1. reaction CH3OH* → CH3* + OH* on Ir(111) precovered with 1.9 (MeCp) per nm², 1.61 nm² cell: RPBE//rev-vdW-DF2 activation barrier relative to the adsorbed reactant 2.29 eV, Ea of the reverse step, with the products adsorbed apart as the reference 2.14 eV, transition-state level on the energy profile, with the gas-phase reactant as zero 2.26 eV